First-principles data

DFT (r2SCAN) gives rhombohedral ZrNbN2 [R-3m] a ρ of 7.75 g/cm³, an E_compound − E_competing phases of 109 meV per atom, an atomization energy per atom of 6.96 eV/atom and a D(EF) of 0.35 per eV per atom.
r2SCAN+rVV10 gives orthorhombic Ta3SiBi2 [Cmce] a ρ of 12.44 g/cm³, an E_compound − E_competing phases of 187 meV per atom, an atomization energy per atom of 5.96 eV/atom and a D(EF) of 0.45 per eV per atom.
DFT (r2SCAN) gives Pd8Be7 [Pm-3m] a ρ of 8.76 g/cm³, an atomization energy per atom of 4.53 eV/atom and a D(EF) of 0.166 per eV per atom.
r2SCAN+rVV10 gives triclinic Sn2NbTe6 [P1] a ρ of 6.55 g/cm³, an E_compound − E_competing phases of 38 meV per atom, an atomization energy per atom of 3.49 eV/atom and a D(EF) of 0.16 per eV per atom.
r2SCAN+rVV10 gives trigonal C3Sb5As [P-3] a ρ of 5.88 g/cm³.
DFT (r2SCAN) gives orthorhombic VWSi2 [Pmma] a ρ of 8.79 g/cm³, an E_compound − E_competing phases of 62 meV per atom, an atomization energy per atom of 5.86 eV/atom and a D(EF) of 0.41 per eV per atom.
DFT (r2SCAN) predicts that hexagonal MoMn4Ru3 [P-6m2] has a ρ of 9.22 g/cm³, an E_compound − E_competing phases of 123 meV per atom, an atomization energy per atom of 4.67 eV/atom and a D(EF) of 0.88 per eV per atom.
DFT (r2SCAN) gives PtAu2O5 [P-1] a ρ of 11.08 g/cm³, an E_compound − E_competing phases of 90 meV per atom and an atomization energy per atom of 3.58 eV/atom.
DFT (r2SCAN) gives tetragonal Na2TcPb [P4/mmm] a ρ of 5.77 g/cm³, an E_compound − E_competing phases of 336 meV per atom, an atomization energy per atom of 2.66 eV/atom and a D(EF) of 0.56 per eV per atom.
DFT (r2SCAN) predicts that tetragonal Ti2Co3RhIn2 [P-4m2] has a ρ of 8.66 g/cm³, an E_compound − E_competing phases of 4 meV per atom, an atomization energy per atom of 4.62 eV/atom and a D(EF) of 0.31 per eV per atom.
r2SCAN+U predicts that triclinic BaCoInO4 [P1] has a ρ of 6.30 g/cm³ and an E_compound − E_competing phases of 61 meV per atom.
DFT (r2SCAN) gives Cu2HfO5 [C2/m] a ρ of 6.81 g/cm³, an E_compound − E_competing phases of 277 meV per atom, an atomization energy per atom of 5.08 eV/atom and a D(EF) of 0.18 per eV per atom.
LAK gives rhombohedral Cs4Al4Si19 [R3c] a ρ of 3.19 g/cm³ and an E_compound − E_competing phases of 4 meV per atom.
DFT (r2SCAN) predicts that tetragonal Li2BeTiO4 [I-4] has a ρ of 2.88 g/cm³, an E_compound − E_competing phases of 80 meV per atom and an atomization energy per atom of 5.69 eV/atom.
r2SCAN+rVV10 predicts that rhombohedral NaBi2InSe4 [R-3m] has a ρ of 6.61 g/cm³ and an atomization energy per atom of 3.10 eV/atom.
DFT (r2SCAN) predicts that monoclinic SrCaSc2O5 [P21/c] has a ρ of 4.20 g/cm³, an E_compound − E_competing phases of 36 meV per atom and an atomization energy per atom of 6.42 eV/atom.